Computed values

LiO3PuRb (P21/m, No. 11) | r2SCAN | distance to the convex hull 19 meV/atom | cohesion energy 4.97 eV atom⁻¹ | crystallographic density Dx 6.31 g/cm^3 | formation energy per atom including spin-orbit coupling -2.644 eV atom⁻¹